Simulation summary

Calculations on AgCu5Sn2 [Pm, no. 6] (under biaxial strain of -0.5% in the (001) plane) with RPBE yield an electronic density of states near the Fermi level (within about 0.2 eV) of 0.253 states/eV per atom.
With AM05, we obtain for MnBi [P63/mmc, no. 194] (under biaxial strain of +2.4% in the (0001) plane) (remark: doubtful) a strain energy per atom of 9.221 meV per atom.
Calculations on Li2AgCl3 [Immm, no. 71] with GW (G₀W₀@PBE) yield a computed bandgap energy of 4.47 eV.
With revPBE, we obtain for Fe2PtNi [Pmmm, no. 47] a net spin moment of 1.60 μB per atom.